Calculated properties

Crystal  Case  Theory  Remark  Result
bare Ta(110)  surface Ta atom (bonded to 10 Ta, and to 2 Cl of the adsorbate; 0.1 Å above the adsorbate-free surface's top heavy atom) beside the adsorbed product of the step WCl5 → WCl4* + Cl*, coverage 0.81 per nm²  r²SCAN+rVV10  the product may have lower forms  length of the shortest tantalum–tantalum bond 2.79 Å; largest bonded Ta–Ta distance 3.41 Å; minimum Ta–Cl bond distance to the adsorbed species 2.57 Å; longest Ta–Cl(ads) bond length 2.71 Å
the transition state of the gas-phase protolysis ScCp2Cl + CH3OH → Sc(CH3O)CpCl + CpH  singlet path  ωB97X-D3(BJ)  -  breaking scandium–carbon bond distance 2.57 Å; Sc–C Mayer BO (bond being broken) 1.10; breaking hydrogen–oxygen bond distance 1.37 Å; H–O Mayer BO (bond being broken) 0.27; Sc-O distance (forming bond) 2.03 Å; forming-bond Sc-O Mayer BO 0.61